Calculated properties

monoclinic Sn₂GeSi₁₁ (space group Cm), neutral vacant silicon site (site 11 of 11), calculated in a cell of 42 atoms by PBEsol (remark: doubtful: the moment doesn't fit the electron count, so bands are partly filled on this k-mesh) -> total magnetization of the cell 1.098 μ_B, maximum site-projected spin moment 0.117 μ_B
SbAsO3 (space group P21/c), sheet, 2 layers by HSE06+D3 -> theoretical band-gap energy 4.86 eV
KNaGe2As2 (space group P3m1), (11-20) surface, 7.6 Å film by HSE06 -> theoretical band-gap energy 0.98 eV
rhombohedral Al₅As₃Sb₂ (space group R3m), neutral aluminum antisite on the antimony site (site 2 of 2), calculated in a cell of 40 atoms by optB86b-vdW -> theoretical energy gap between occupied and unoccupied states 0.000 eV
trigonal PbRuTeO₆ (space group P312), (112̄0) face, t_film = 5.3 Å by HSE03 -> electron affinity χ 5.11 eV
monoclinic Cd₃Zn₂S₃Te₂ (space group Cm), (010) face, t_film = 6.3 Å by HSE06 -> surface energy 0.32 J/m^2
orthorhombic palladium platinum germanide (Pd₂PtGe₂) (space group Cmc2₁), (010) face, t_film = 13.6 Å by HSE06 -> theoretical band-gap energy 0.00 eV
orthorhombic hafnium zirconium niobium nitride (HfZr₃NbN₅) (space group Imm2) by r²SCAN -> unit-cell edge length a 3.200 Å, unit cell dimension b 4.535 Å, unit cell dimension c 16.09 Å, crystal density 8.746 g/cm^3, average nearest-neighbor distance 2.251 Å, closest atom–atom distance 2.207 Å
hexagonal La-Ir-Ni compound LaIr₃Ni₂ (space group P6/mmm), neutral lanthanum antisite on the nickel site, 36-atom supercell, elemental reference states by r²SCAN -> formation enthalpy 1.84 eV
tetragonal Ti-W-Cu compound Ti₂WCu (space group P4/mmm), (110) face, t_film = 8.9 Å by r2SCAN+SOC -> DOS within ~0.2 eV of EF 0.991 states/eV per atom
Sc4As3Te (space group Cmmm), I substituting for Te, 1 in 4 by HSE06 -> DOS within ~0.4 eV of EF 0.265 states/eV per atom
Cd2CuP2O8 (space group P-1), (001) surface, 19.5 Å film by HISS -> maximum site-projected spin moment 0.801 μ_B
Ca2ZrSnP3N (space group Pm) by r²SCAN -> DOS within ~0.4 eV of EF 0.116 states/eV per atom, ΔH_mix relative to Ca₂ZrSnN₄ (P2/m) and Ca₂ZrSnP₄ (P2/m) 70.16 meV atom⁻¹
monoclinic AsP₅ (space group Cm), two-dimensional (2D) nanosheet, 3L by HSE06+D3 (remark: doubtful) -> ionization potential 5.30 eV
monoclinic hafnium titanium carbide (Hf₅Ti₂C₇) (space group C2/m) by HSE06 -> DOS within ~0.4 eV of EF 0.102 states/eV per atom
CuAl₂O₄ spinel, neutral vacant oxygen site, calculated in a cell of 28 atoms by r²SCAN -> avg. 1NN radial relaxation around the defect (+ outward, − inward) 0.217 Å, maximum change in position of a host atom 0.260 Å